Computed values

According to RPBE//rev-vdW-DF2, the reaction SiBrCl2* → SiBrCl* + Cl* on Si-terminated HfSi(210) (axes b < c < a) has an activation barrier relative to the adsorbed reactant of 0.09 eV.

According to DD-r2SCAN, the (Al$_{\mathrm{Si}}$ + B$_{\mathrm{C}}$) complex in 4H-SiC (most favourable atomic arrangement for each defect charge) (remark: not checked against measurements) has a relaxation volume of the defect with charge 0 of 8.3 Å³, a strain derivative of the formation energy in charge state 0 under tensile biaxial strain in the (001) plane of -170 meV/%, a strain derivative of the defect formation energy for uniaxial stress along [100] (tensile strain positive), charge state 0, minimum over defect orientations of -144 meV/% and a strain derivative of the defect formation energy for uniaxial stress along [100] (tensile strain positive), charge state 0, maximum over defect orientations of -30 meV/%.

At the HSE06 on r2SCAN+rVV10 geometries level, the antipolar Pbca phase of HfO$_2$ with Eu substituted on 12.5% of the cation sites and 3.12% of the O sites vacant for charge compensation (zero stress, one Hf$_{28}$Eu$_4$O$_{62}$ special quasirandom structure (SQS)) (remark: not checked against measurements; 4f levels left out) shows a highest occupied electronic level measured from that of the polar Pca2_1 structure, with energies lined up at the anions of -0.05 eV and a conduction-band offset relative to the polar Pca21 phase (anion-aligned) of -0.03 eV.

At the rev-vdW-DF2//r2SCAN+rVV10 level, the reaction Ga(C2H5)2* → GaC2H5* + H* + C2H4(g) (β-hydride elimination; the group's β H atom goes to a surface Ge atom that is three or more bonds from its site) at the two atoms of one dimer (Ge-Ga(C2H5)2 and Ge-H) on Si(001)-2×1 topped by a layer of Ge and otherwise clean (2.36 nm² surface cell) (remark: not checked against measurements; the surface rearranged as it relaxed) shows an energy of the separated products relative to the initial state of 0.61 eV, a reaction energy to the adsorbed products, before desorption of 0.24 eV and a desorption energy E$_{des}$ of the gaseous product of 0.37 eV.